compound; space group; case; theory; remark; result
monoclinic MgCd3S3Se; Cm; -; DFT (PBEsol); doubtful; "mean high-frequency relative permittivity 5.960; n_avg (long-wavelength limit, mean over directions) 2.441"
Pd5PtCu2; I4/mmm; -; PET-OMat-S (machine-learned potential); -; heat of formation -0.1 eV/atom
monoclinic CuAg2C3N3Se3; Cm; -; SevenNet-0 (machine-learned potential); -; V/N 24 Å³/atom
orthorhombic Y2ScAlN4; Pmmm; -; HSE06 hybrid DFT; -; "crystallographic density Dx 5.096 g/cm^3; average nearest-neighbor distance 2.286 angstrom; lattice constant a 3.279 angstrom; lattice constant b 4.644 angstrom; unit-cell parameter c 6.544 angstrom; Al-site bond length averaged over the 6 nearest neighbours 2.278 angstrom"
trigonal Ga2AlN3; P3m1; -; r2SCAN meta-GGA; -; "lattice constant a 3.154 angstrom; unit-cell parameter c 7.727 angstrom; crystallographic density Dx 5.202 g/cm^3; average nearest-neighbor distance 1.917 angstrom; shortest N–neighbor distance in the first coordination shell 1.883 angstrom; longest N bond length in the first coordination shell 1.964 angstrom"
WNi2; Immm; -; PBEsol+DMFT; -; "largest screened d-shell local moment in the paramagnetic phase 0.053 μB; maximum short-time (τ = 0) d-shell moment 1.045 μB; quasiparticle mass enhancement 1/Z 1.200"
rhombohedral SrCaO2; R-3m; -1.5% biaxial strain in the (11-20) plane; r2SCAN meta-GGA; -; "strain energy Es 5.125 meV atom⁻¹; average in-plane stress (σxx + σyy)/2 (tensile > 0) -3.369 GPa"
rhombohedral LaLuS2; R3m; -; DFT (PBEsol); -; "DOS within ~0.2 eV of EF 0.313 states/eV per atom; Voigt–Reuss–Hill shear modulus 53.10 GPa; VRH Young's modulus 133.6 GPa; single-crystal elastic constant C11 145.3 GPa; single-crystal elastic constant C12 48.72 GPa; single-crystal elastic constant C13 71.91 GPa"
orthorhombic ZnHg4SSe4; Imm2; -; Stillinger-Weber (force field); -; bulk modulus B 59 GPa
rhombohedral MnCo3; R-3m; on the lattice of RuCo3; r2SCAN meta-GGA; without LO-TO splitting; maximum zone-center phonon frequency (no LO-TO splitting) 274 1/cm
Cs5CuSbAs; R3m; -; HSE06 hybrid DFT; -; heat of formation -0.4 eV/atom
rhombohedral Pb7S2Se2Te3; R-3m; -; r2SCAN meta-GGA; -; hole eff. mass (directional harmonic avg.) 0.151 m_e
monoclinic InGaAl2N4; C2/m; at 7.5 GPa; r2SCAN meta-GGA; -; "lattice constant a 9.921 angstrom; lattice constant b 2.970 angstrom; unit-cell parameter c 5.178 angstrom; crystallographic density Dx 6.508 g/cm^3; average nearest-neighbor distance 2.038 angstrom; shortest Ga–neighbor distance in the first coordination shell 2.128 angstrom"
tetragonal MgZnSe2; P-4m2; 1 + 1 superlattice; HSE06 hybrid DFT; -; theoretical band gap 2.9 eV
tetragonal AgBiOSe; P4/nmm; -1.5% biaxial strain in the (110) plane; mBJ; -; theoretical direct band gap 1.345 eV
trigonal InGa3Al2Sb6; P3m1; -; DFT (PBEsol); -; "single-crystal elastic constant C44 21.76 GPa; isotropic Poisson ratio (VRH) 0.273; empirically estimated Vickers hardness 4.018 GPa; isotropic aggregate VP 4.062 km s⁻¹; transverse acoustic velocity vT in polycrystalline form 2.271 km s⁻¹; elastic-constant Debye temperature TD 243.0 K"
trigonal GaBP2; P3m1; +0.8% biaxial strain in the (10-10) plane; DFT (PBEsol); -; "strain energy Es 1.583 meV atom⁻¹; average in-plane stress (σxx + σyy)/2 (tensile > 0) 2.211 GPa"
trigonal Sn3S5Te; P31m; -; PBE0; -; theoretical band gap 2.3 eV
monoclinic SrCaY2Au4Zn4; C2/m; -; r2SCAN meta-GGA; -; V/N 22 Å³/atom
monoclinic Zr3NbSi4; Pm; -; r2SCAN meta-GGA; -; heat of formation -0.9 eV/atom
monoclinic Zr2V2CN3; Pm; -; PBEsol+DMFT; -; "largest screened d-shell local moment in the paramagnetic phase 0.427 μB; maximum short-time (τ = 0) d-shell moment 1.812 μB; quasiparticle mass enhancement 1/Z 1.435"
Ta4W2Ru3; P-3m1; -; r2SCAN meta-GGA; -; "300 K lattice-scattering resistivity in the basal plane 65.44 uOhm cm; c-axis resistivity due to electron-phonon scattering at 300 K 40.72 uOhm cm; electron-phonon coupling constant λ 0.878; electron MFP at 300 K 2.409 nm"
trigonal SnTaAsO6; P312; -; SOGGA; -; hole eff. mass (directional harmonic avg.) 1.367 m_e
tetragonal Mg2Y2AgAu3; I4mm; -; r2SCAN meta-GGA; -; "lattice constant a 4.868 angstrom; unit-cell parameter c 13.87 angstrom; crystallographic density Dx 9.350 g/cm^3; average nearest-neighbor distance 2.926 angstrom"